DFT results

r²SCAN+rVV10 gives Yb-doped monoclinic Hf₀.₅Zr₀.₅O₂ (P21/c) with Yb on 12.5% of cation sites and charge-compensating vacancies on 3.12% of O sites (0 GPa, Hf₁₄Zr₁₄Yb₄O₆₂ quasirandom supercell, single configuration) a Bader charge of Yb (average) of 2.21 e, a Bader charge of Hf (average) of 2.71 e, a Bader charge of Zr (average) of 2.67 e and a Bader charge of O (average) of -1.36 e.